When polar orthorhombic (Pca21) ZrO₂ with Ba on 3.12% of the cation sites and compensating vacancies on 1.56% of the O sites (biaxially strained (+2%) (001) film, one Zr₃₁BaO₆₃ special quasi-random supercell, monodomain state, direction 1 the long axis and direction 3 the polar axis, with P measured from fluorite) is calculated with DFT-LDA (remark: not checked against measurements), the piezoelectric stress coefficient e33 is -2.26 C/m2, the piezoelectric stress coefficient e31 is -2.19 C/m2, the piezoelectric stress coefficient e32 is -2.12 C/m2, the piezoelectric stress coefficient e15 is -0.44 C/m2 and the piezoelectric stress coefficient e24 is 0.55 C/m2.
We ran GGA-PBEsol on w-GaN:Lu with Lu at 8.33% of cation sites ((0001) monodomain film, in-plane biaxial strain -3%, a single quasi-random Ga₄₄Lu₄N₄₈ configuration) (remark: not checked against measurements) and found that its piezoelectric stress coefficient e33 is 0.45 C/m2, its piezoelectric stress coefficient e31 is -0.66 C/m2, its piezoelectric stress coefficient e15 is -0.46 C/m2 and its e31,f is -0.80 C/m2.